We ran LAK on r2SCAN geometries on an O atom (of a hydroxyl; neighbours Zn at 2.04 Å (which has 4 O), In at 2.29 Å (6 O), In at 2.45 Å (6 O); H at 0.986 Å; 0.99 Å from the defect) at interstitial H (charge -1; as a hydroxyl; nearest metals Zn at 2.4 Å, Ga at 2.7 Å, In at 2.8 Å, In at 2.9 Å and Zn at 3.3 Å) in amorphous InGaZnO4 (remark: such values missed their lab check; a learned potential made the glass; metals trap two of the electrons, and in HSE06 such forms are almost never as stable as charge +1; includes a lasting rearrangement of the glass; the sign means little, as η is near 1) and found that its ¹⁷O C_Q is -4.64 MHz and its quadrupolar asymmetry parameter ηQ is 0.96.